- F-43m GaAs host with zirconium incorporated at 3.12% of the gallium lattice positions (6.9×10²⁰ cm⁻³), periodic array of neutral dopants, at the undoped r2SCAN lattice, no spin-orbit coupling: TASK on r2SCAN geometries (remark: not checked against measurements) Zr contribution to the conduction band minimum 0.0 %, exchange splitting of the conduction band minimum (minority minus majority spin) 0.007 eV